Calculated properties

cubic PbSnTi₆ [Pm3̄] (superlattice period 1 + 1) was studied in PBEsol, where its formation energy equals -0.24 eV per atom.

Within PET-OMat-S (machine-learned potential), MgCrN2 [P63/mmc] is found to have a formation energy of -0.75 eV per atom.

Within r2SCAN, rhombohedral CsGdS₂ [R3̄m] (remark: doubtful: it includes the strain energy of another functional's geometry) is found to have a formation energy of -2.10 eV per atom.

Within r2SCAN, tetragonal Bi₄MgPb₂Zn [P4/mmm] (superlattice period 1 + 1) (remark: doubtful: it includes the strain energy of another functional's geometry) is found to have a formation energy of 0.11 eV per atom.

VRuNiPt [Pmmm] was studied in PBEsol, where its formation energy equals -0.32 eV per atom.

D022 NbAl3 [I4/mmm] was studied in HSE06, where its formation energy equals -0.52 eV per atom.

tetragonal Ag₂AsMg₂P [P4mm] (superlattice period 3 + 3) was studied in PET-OMAD-S (machine-learned potential), where its formation energy equals -0.31 eV per atom.

Within PET-OMat-S (machine-learned potential), tetragonal In₂LiSnSr [I4mm] is found to have a formation energy of -0.40 eV per atom.

Within LDA, orthorhombic Ag₃Cu₃Ti₂ [Pmm2] (superlattice period 1 + 1) (remark: doubtful: it includes the strain energy of another functional's geometry) is found to have a formation energy of 0.06 eV per atom.

rhombohedral CoFeGeRu [R3̄m] (superlattice period 2 + 2) was studied in r2SCAN, where its formation energy equals -0.20 eV per atom.

Within r²SCAN+D3(BJ), monoclinic S₅Se₃Ti₂W₂ [Cm] is found to have a formation energy of -1.02 eV per atom.

Within r²SCAN+D3(BJ), trigonal S₅Se₂Sn₄Te [P3m1] is found to have a formation energy of -0.45 eV per atom.